Simulation summary

full matrix elements in PBEsol, on HSE06's bands predicts that zinc-blende CdSe (F-43m) (carriers: holes) has a hole mobility μ_h (full matrix elements) of 52 cm2/V·s.